Calculated properties

trigonal Al6N3AsP2 (#157) was studied in RPBE+D3 (remark: doubtful: it includes the strain energy of another functional's geometry), where its ΔH_mix relative to Al2NP (P3m1) and Al2NAs (P3m1) equals 0.685 meV per atom.